DFT results

With r²SCAN+D3(BJ), we obtain for In3Te4 (space group R-3m) (-0.75% uniaxial strain along [1-100]) a lattice constant a of 4.248 Å, a c of 41.39 Å, a mass per unit volume of 6.552 g cm⁻³, an average nearest-neighbor distance of 2.924 Å, a shortest bond length from In to its first coordination sphere of 2.857 Å and a maximum distance from In to its first-shell neighbors of 3.222 Å. As measured, unstrained In3Te4 (hR7, R-3m) has a = 4.27, c = 40.9 Å.
With DFT-r2SCAN, we obtain for trigonal CsInW$_2$O$_8$ (space group P-3m1, no. 164) a lattice constant a of 5.900 Å, a c of 8.117 Å, a mass per unit volume of 5.044 g cm⁻³, an average nearest-neighbor distance of 1.922 Å, a shortest bond length from In to its first coordination sphere of 2.130 Å and a maximum distance from In to its first-shell neighbors of 2.130 Å.
Calculations on rhombohedral SrCu$_2$Sn (space group R-3m, no. 166) with DFT-r2SCAN yield a lattice constant a of 4.462 Å, a c of 15.88 Å, a mass per unit volume of 6.066 g cm⁻³ and an average nearest-neighbor distance of 2.716 Å.
Calculations on monoclinic Ca$_2$Cu$_4$Te$_3$Se (space group Cm, no. 8) with DFT-HSE06 yield a lattice constant a of 16.11 Å, a lattice constant b of 4.324 Å, a c of 7.488 Å, a mass per unit volume of 5.706 g cm⁻³, an average nearest-neighbor distance of 2.657 Å and an angle β between the conventional lattice vectors a and c of 117.4 deg.